In3AlGa2S6, sheet
functional: PBE+D3
remark: doubtful: it includes the strain energy of another functional's geometry
mixing energy relative to isostructural InGaS₂ and InAlS₂ sheets: -4.031 meV atom⁻¹